Calculated properties

HSE06 + spin-orbit coupling predicts that the interface of AlGaN (Al fraction 0.625) with InAlN (In fraction 0.3125) (substrate: GaN(0001)) (remark: this method failed a lab check: barrier for holes) has a ΔEv (Al0.625Ga0.375N relative to In0.3125Al0.6875N) of -0.424 eV.
r2SCAN+rVV10 with HSE06 band edges gives tetragonal LuVO4(100) with a monoclinic MoTe2(001) overlayer (remark: this method failed a lab check: a barrier's change between two metals on one substrate) an Ec − EF at the interface of 0.853 eV and an EF − Ev at the interface of 3.57 eV.